Simulation summary

Within r2SCAN, a nanosheet of CdSeMoO₆ (both in-plane lattice constants changed by -1.5%) is found to have an IP of 8.90 eV. ordered In₀.₂₅Sc₀.₂₅Al₀.₅N (P3m1, No. 156) (+2% biaxial strain in (101̄0), no Poisson relaxation) was studied in PBE, where its mean NN distance equals 1.996 Å, its shortest bond length from Sc to its first coordination sphere equals 2.073 Å and its distance from scandium to the furthest atom in its first coordination sphere equals 2.183 Å.